fcc NpH2; PBEsol (remark: not the ground state; doubtful); density of states within about 0.2 eV of the Fermi energy: 1.467 states/eV per atom
HfRh2Al5 (Cm); r2SCAN; density of states within about 0.2 eV of the Fermi energy: 0.442 states/eV per atom
Sr2LaWO6 (C2/m), (001)-plane biaxial strain: -1%; PBEsol; density of states within about 0.2 eV of the Fermi energy: 0.416 states/eV per atom; ΔE vs. the undeformed cell: 1.488 meV/atom; avg. in-plane stress (+ = tension): -1.532 GPa
Sr2MoRhO6 (R-3); PBEsol; density of states within about 0.2 eV of the Fermi energy: 0.361 states/eV per atom
Ba2LiAg3In4 (P-4m2); PBEsol; density of states within about 0.2 eV of the Fermi energy: 0.726 states/eV per atom
Mg2CoSn (P63/mmc), under biaxial strain of +1% in the (0001) plane, other dimensions fixed; r2SCAN; density of states within about 0.2 eV of the Fermi energy: 0.586 states/eV per atom; ΔE vs. the undeformed cell: 2.886 meV/atom; avg. in-plane stress (+ = tension): 2.368 GPa
SnCu2SbBi2 (Cm), lattice parameters set to SnAu2SbBi2 values; rev-vdW-DF2; density of states within about 0.2 eV of the Fermi energy: 0.377 states/eV per atom
Cu2Ni3Sn2 (Cm), shear strain of +3% between the [100] and [010] directions; LDA; density of states within about 0.2 eV of the Fermi energy: 0.642 states/eV per atom
rock-salt TaC (Fm-3m), (111)-plane biaxial strain: -2.4%; HSE12; density of states within about 0.2 eV of the Fermi energy: 0.232 states/eV per atom; mean Fermi velocity ⟨vF⟩: 12.67 10⁵ m/s; ΔE vs. the undeformed cell: 29.12 meV/atom; avg. in-plane stress (+ = tension): -18.33 GPa
Zr3Pd2NiAl3 (P-62m), uniaxial strain ε = -1% along [11-20]; PBEsol; density of states within about 0.2 eV of the Fermi energy: 0.491 states/eV per atom; ΔE vs. the undeformed cell: 0.869 meV/atom; uniaxial stress σ (positive in tension): -1.188 GPa
perovskite SrFeO3; PBEsol; density of states within about 0.2 eV of the Fermi energy: 0.226 states/eV per atom; near-EF spin polarization: -30.24 %; highest spin moment of any atom: 2.780 μ_B; vs expt.: ordered moment = 2.7 μB (cubic perovskite, for Fe, spiral order, near-stoichiometric oxygen)
YCu2AlGa (I4mm), at 5 GPa; vdW-DF2; density of states within about 0.2 eV of the Fermi energy: 0.532 states/eV per atom
MnPt4Ni4 (I4/mmm); AM05; density of states within about 0.2 eV of the Fermi energy: 1.243 states/eV per atom; near-EF spin polarization: -27.79 %; highest spin moment of any atom: 3.178 μ_B
MgZrPd2 (P63/mmc); HSE03; density of states within about 0.2 eV of the Fermi energy: 0.539 states/eV per atom; E − E(Fm-3m): 43.11 meV/atom
CoCu2 (P-3m1), (0001)-plane biaxial strain: +3%; r2SCAN; density of states within about 0.2 eV of the Fermi energy: 0.605 states/eV per atom; mean Fermi velocity ⟨vF⟩: 4.847 10⁵ m/s; near-EF spin polarization: -54.98 %; highest spin moment of any atom: 1.983 μ_B
BaSrPt2Ge6 (Amm2); HSEsol (remark: doubtful); density of states within about 0.2 eV of the Fermi energy: 0.285 states/eV per atom
Sc5RhZn4 (P4/mmm); r2SCAN; density of states within about 0.2 eV of the Fermi energy: 0.717 states/eV per atom
NaAc2RuSe6 (Fm-3m); MS1 (remark: not the ground state; doubtful); density of states within about 0.2 eV of the Fermi energy: 0.626 states/eV per atom; near-EF spin polarization: -50.98 %
Zr3Nb2Pt (Cmmm); r2SCAN; density of states within about 0.2 eV of the Fermi energy: 1.112 states/eV per atom
CaHgGe (P63mc); vdW-DF-C09; density of states within about 0.2 eV of the Fermi energy: 0.111 states/eV per atom
Sc4SbTe4 (C2/m), -1% uniaxial strain along [001]; HISS; density of states within about 0.2 eV of the Fermi energy: 0.246 states/eV per atom; ΔE vs. the undeformed cell: 0.564 meV/atom; uniaxial stress σ (positive in tension): -0.671 GPa
CaIn2Pb (P4/mmm); PBEsol; density of states within about 0.2 eV of the Fermi energy: 0.436 states/eV per atom; mean Fermi velocity ⟨vF⟩: 8.004 10⁵ m/s; VRH shear modulus G: 18.88 GPa; E_Hill: 49.54 GPa; second-order elastic constant C11: 63.84 GPa; second-order elastic constant C12: 33.50 GPa
IrRu5 (Cmmm), (001)-plane biaxial strain: -3%; LDA; density of states within about 0.2 eV of the Fermi energy: 0.965 states/eV per atom
Ti4FeRh (P4/mmm), uniaxial strain ε = -1.5% along [110]; MS-PBEl; density of states within about 0.2 eV of the Fermi energy: 0.776 states/eV per atom; ΔE vs. the undeformed cell: 2.659 meV/atom; uniaxial stress σ (positive in tension): -2.803 GPa